DFT results

According to LC-ωPBE-D3(BJ)/SMD//B3LYP-D4, the aqueous cleavage of the Si-O bond of Si(CH3)2(OH)-OSiH3 (a cluster model of a low-k organosilicate) by OH⁻ with N(CH3)4⁺ (3 further explicit waters, etchant at 1 mol/L, its parts already together, associative path) (remark: this method missed its lab check) has a free energy of the pre-reaction complex with respect to the isolated reactants at 25 °C of -8.2 kJ/mol, a G(TS1) − G(separated reactants) for Si–O formation at 25 °C of 59.8 kJ/mol, a Gibbs free energy of the intermediate (adduct) relative to the separated reactants at 25 °C of 49.7 kJ/mol, a ΔG of TS2 vs. separated reactants (Si–O cleavage, 25 °C) of 57.5 kJ/mol and a free energy of the product complex with respect to the isolated reactants at 25 °C of -7.5 kJ/mol.